Calculated properties

compound	symmetry	functional	mean atomic volume [Å3/atom]
CoNiCu	I4mm	PBEsol	11